Simulation summary

## tetragonal P42/nmc ZrO2 co-doped with V on 3.12% of cation sites and N on 1.56% of anion sites, cell and ions relaxed to zero stress, single Zr31VO63N SQS cell
r2SCAN+rVV10 results
mean qB(V): 2.21 e
mean qB(Zr): 2.70 e
mean qB(O): -1.34 e
mean qB(N): -1.35 e